DFT results

## Hf<sub>2</sub>GaP (Cmcm, #63)
hybrid DFT (HSE06) results
calculated band gap: 0.00 eV

## HfV<sub>2</sub>In<sub>4</sub> (I4/mmm, #139)
hybrid DFT (HSE06) results
lowest optical phonon at the zone centre (negative if imaginary): 58.88 cm⁻¹

## LiBiF6 (P312)
DFT (PBEsol) results
lowest optical phonon at the zone centre (negative if imaginary): 105.5 cm⁻¹

## Ag<sub>2</sub>CdSiSe<sub>3</sub>Te (Cm, #8)
DFT (r2SCAN) results
volume: 27.1 Å³ per atom

## Hg<sub>4</sub>STe<sub>3</sub> (P3m1, #156)
DFT (r2SCAN) results
lowest optical phonon at the zone centre (negative if imaginary): 14.15 cm⁻¹

## niobium monosulfide (P-6m2, #187)
PET-OMat-S (machine-learned potential) results
energy relative to the NiAs type structure: 7.78 meV/atom

## Y<sub>4</sub>Co<sub>4</sub>Si<sub>3</sub>Ge (I4mm, #107)
DFT (r2SCAN) results
calculated band gap: 0.00 eV

## AuInSn (P4/nmm)
DFT (PBEsol) results
density of states within about 0.2 eV of the Fermi level: 0.371 states/eV per atom
Drude plasma energy (mean over directions): 7.631 eV
Drude plasma energy (in the basal plane): 8.161 eV
Drude plasma energy (along c): 6.440 eV
resistivity times mean free path, ρλ (mean over directions): 10.30 10⁻¹⁶ Ω m²
resistivity times mean free path, ρλ (in the basal plane): 9.344 10⁻¹⁶ Ω m²

## 21R-silicon carbide (R3m, #160), [1-100] axis strained by +3.6%, remaining dimensions unchanged
DFT (r2SCAN) results
static permittivity: 10.1
experimental value: unstrained SiC (α, P63mc): static permittivity = 9.7 (298 K)

## WMnNiAl (F-43m), +4.5% shear strain between [001] and [110]
DFT (PBEsol) results
lowest optical phonon at the zone centre (negative if imaginary): 165.9 cm⁻¹

## In<sub>3</sub>Ga<sub>2</sub>Bi<sub>2</sub> (C2/m, #12)
DFT (PBEsol) results
lowest optical phonon at the zone centre (negative if imaginary): 24.82 cm⁻¹

## CsRb<sub>3</sub>K<sub>2</sub>As<sub>2</sub> (P3m1, #156), at 2 GPa
DFT (r2SCAN) results
remark: without LO-TO splitting
top optical phonon: 154 cm⁻¹